Computed values

the reaction Al(CH3)2Cl* → Al(CH3)2* + Cl* on Al-terminated θ-CuAl2(001) precovered with 3.8 (Cp) per nm², 1.83 nm² cell by optB88-vdW//rev-vdW-DF2 (remark: the same calculation in rev-vdW-DF2 missed its lab check on clean surfaces' barriers; the barrier may be far too high, as the path may not begin at the reactant's lowest pose; the surface itself rearranges; the layer rearranges into a higher form than its reference, and a lower one may exist; the search may have missed a lower arrangement of the layer; any barrier to entering the layer is left out; only an estimate, as no saddle converged) -> TS energy vs. gas-phase reactant 0.19 eV